r²SCAN+rVV10 run on trigonal NbWSe₃Te in #156, +2.25% biaxial strain in the (0001) plane finished: DOS within ~0.2 eV of E_F = 0.520 states/eV per atom
LDA run on Co3NiSi4 in R3, +2% biaxial strain in the (11-20) plane finished: DOS within ~0.2 eV of E_F = 0.403 states/eV per atom, elastic strain energy = 10.90 meV atom⁻¹, ⟨σ_∥⟩ (tension positive) = 8.072 GPa
GGA-PBEsol run on tetragonal V₃C₂F in #115 finished: DOS within ~0.2 eV of E_F = 0.929 states/eV per atom, spin polarization around the Fermi energy = 14.81 %, maximum local spin moment = 0.513 μB
r²SCAN+D3(BJ) run on trigonal AuGaAlP₃ in #156 finished: DOS within ~0.2 eV of E_F = 0.303 states/eV per atom
GGA-PBEsol run on orthorhombic TiZr₂NbSi₄ in #25 finished: DOS within ~0.2 eV of E_F = 0.568 states/eV per atom
RPBE run on trigonal PdPtTe₂ in #164 finished: DOS within ~0.2 eV of E_F = 0.518 states/eV per atom, average v_F = 5.578 10⁵ m/s
GGA-PBE run on cubic ScN (scandium(III) nitride) in #225 finished: DOS within ~0.2 eV of E_F = 0.021 states/eV per atom, G_H = 154.8 GPa, Hill-averaged Young's modulus = 368.9 GPa, elastic stiffness constant C11 = 383.2 GPa, elastic stiffness constant C12 = 107.4 GPa, elastic stiffness constant C44 = 167.2 GPa
LDA run on cubic YHg in #221, +2% biaxial strain in the (001) plane finished: DOS within ~0.2 eV of E_F = 1.155 states/eV per atom, average v_F = 3.234 10⁵ m/s, elastic strain energy = 4.386 meV atom⁻¹, ⟨σ_∥⟩ (tension positive) = 1.486 GPa
optB88-vdW run on orthorhombic ordered Hf₀.₅Zr₀.₅NbN₂ in #25, +2% biaxial strain in the (001) plane, other dimensions held finished: DOS within ~0.2 eV of E_F = 0.449 states/eV per atom
LDA run on trigonal TaMoS₃Se in #156, +1.6% biaxial strain in the (0001) plane finished: DOS within ~0.2 eV of E_F = 0.426 states/eV per atom
GGA-PBE run on Heusler Rh₂MnSn finished: DOS within ~0.2 eV of E_F = 0.487 states/eV per atom, average v_F = 4.170 10⁵ m/s, spin polarization around the Fermi energy = 12.71 %, maximum local spin moment = 3.780 μB
LDA run on hexagonal ordered Si₀.₅Ge₀.₅ in #194 finished: DOS within ~0.2 eV of E_F = 0.356 states/eV per atom, G_H = 32.35 GPa, Hill-averaged Young's modulus = 86.09 GPa, total-energy difference E − E_Imm2 = 333.0 meV atom⁻¹